Calculated properties

* ScAl2F9 [P-3m1]: r2SCAN+D3(BJ)-ATM average high-frequency dielectric constant 1.957, long-wavelength refractive index n_∞ averaged over polarisation directions 1.399, birefringence (n_e − n_o) 0.005
* hexagonal Zn4InGaO7 [P6_3/mmc], -3.6% equibiaxial strain in (11-20): GGA-PBEsol (remark: doubtful) average high-frequency dielectric constant 4.723, long-wavelength refractive index n_∞ averaged over polarisation directions 2.173
* cubic Ba3SiO5 [P-43m]: r2SCAN+D4 average high-frequency dielectric constant 3.321, long-wavelength refractive index n_∞ averaged over polarisation directions 1.822, birefringence (n_e − n_o) 0.000
* monoclinic CsTlIn2I4 [P2/m], +1% uniaxial deformation along [010], cell otherwise fixed: r²SCAN average high-frequency dielectric constant 4.667, long-wavelength refractive index n_∞ averaged over polarisation directions 2.160
* Cs2H6GeO6 [R-3]: AM05 average high-frequency dielectric constant 2.819, long-wavelength refractive index n_∞ averaged over polarisation directions 1.679, birefringence (n_e − n_o) 0.022
* cubic Rb6OTe2 [Fm-3m]: N12 (remark: doubtful) average high-frequency dielectric constant 4.309, long-wavelength refractive index n_∞ averaged over polarisation directions 2.076
* wurtzite AlN [P63mc]: DFT-LDA average high-frequency dielectric constant 4.463, long-wavelength refractive index n_∞ averaged over polarisation directions 2.113, birefringence (n_e − n_o) 0.051; vs observed: electronic permittivity 4.6, refractive index 2.25 (wurtzite, at 400 nm)
* monoclinic Ag3C3N3TeS2 [Cm]: GGA-PBEsol (remark: doubtful: it relaxed to a cell whose proportions differ from the given one's by over 8%) average high-frequency dielectric constant 4.006, long-wavelength refractive index n_∞ averaged over polarisation directions 2.002
* monoclinic MgZnCd2Te4 [Pm]: GGA-PBEsol (remark: doubtful: the k-mesh, or the interpolation on it, may be too coarse) average high-frequency dielectric constant 8.075
* monoclinic ordered SnSe0.75S0.25 [Cm]: GGA-PBEsol (remark: doubtful) average high-frequency dielectric constant 10.92, long-wavelength refractive index n_∞ averaged over polarisation directions 3.305
* CsHg2GaSe4 [I222]: r²SCAN average high-frequency dielectric constant 5.230, long-wavelength refractive index n_∞ averaged over polarisation directions 2.287
* monoclinic Mg2CdZnSe4 [Cm]: r2SCAN+D3(BJ)-ATM average high-frequency dielectric constant 5.188, long-wavelength refractive index n_∞ averaged over polarisation directions 2.278
* tetragonal Na2RaSnSe4 [I-42m]: r2SCAN+D3(BJ) average high-frequency dielectric constant 4.791, long-wavelength refractive index n_∞ averaged over polarisation directions 2.189, birefringence (n_e − n_o) 0.018
* trigonal CsSnSbBr6 [P312]: GGA-PBEsol average high-frequency dielectric constant 3.801, long-wavelength refractive index n_∞ averaged over polarisation directions 1.950
* monoclinic KAg2PO3S [Cm]: GGA-PBEsol average high-frequency dielectric constant 4.848, long-wavelength refractive index n_∞ averaged over polarisation directions 2.202
* CdSiP2 chalcopyrite, +3.6% axial strain in the [110] direction: r2SCAN+D4 average high-frequency dielectric constant 9.698, long-wavelength refractive index n_∞ averaged over polarisation directions 3.114; vs observed: unstrained CdSiP2 (I-42d): refractive index 3.414 (at 632.8 nm, in the basal plane, 300 K)